Simulation summary

## amorphous InGaZnO<sub>4</sub> with a low mass density of 5.24 g cm⁻³, O atom (of a hydroxyl; neighbours Zn at 2.04 Å (which has 4 O), Zn at 2.18 Å (5 O), In at 2.24 Å (5 O); H at 0.968 Å; 0.97 Å from the defect) at interstitial H (charge -1; as a hydroxyl; nearest metals Zn at 2.5 Å, In at 2.7 Å, Zn at 2.7 Å, Ga at 3.0 Å and Zn at 3.2 Å)
HSE06 ΔSCF on r2SCAN geometries results
remark: a learned potential made the glass; metals trap two of the electrons, and in HSE06 such forms are almost never as stable as charge +1; includes a lasting rearrangement of the glass; without the cell's charged background, about 0.2 eV higher per unit of positive charge
O 1s core-level shift (CLS) from the mean O binding energy in the pristine film: 1.27 eV

## AlN (wurtzite), Mg content 4.17% and Zr content 4.17% of cation sites, zero pressure, one Al<sub>44</sub>Mg<sub>2</sub>Zr<sub>2</sub>N<sub>48</sub> SQS
LDA results
remark: the same calculation in r2SCAN+rVV10 missed its lab check
ε<sub>xx</sub>^∞ (x ⊥ c): 4.65
electronic contribution-only relative permittivity ε<sub>∞</sub>,33, 3 ∥ c: 4.90

## nonpolar o-phase (Pbcn) ZrO<sub>2</sub> (100) film with 6 layers of metal ions and vacuum on both sides, hkl relative to a 5.0 Å × 5.6 Å × 5.2 Å cell, unpassivated
r2SCAN+rVV10 results
remark: not checked against measurements; the Pbcn crystal isn't quite a minimum; it may have no barrier to the lower form; only metastable; the k-mesh can miss a band edge
electron affinity E<sub>ea</sub> of the termination with the higher vacuum energy, using the bulk conduction band edge: 3.11 eV
electron affinity measured from the bulk E<sub>C</sub> to the lower of the two surface vacuum levels: 3.09 eV

## CH adsorbed on Al/Sc-terminated Al<sub>3</sub>Sc(111), 1.16 nm² of surface per periodic cell
rev-vdW-DF2 results
remark: not checked against measurements; the surface itself rearranges; lies above a mixture of thinner and denser layers in rev-vdW-DF2
adsorbate formation energy averaged over the layer, 6.9 nm⁻², with chemical potentials set by CH<sub>4</sub>(g) and H<sub>2</sub>(g): 1.21 eV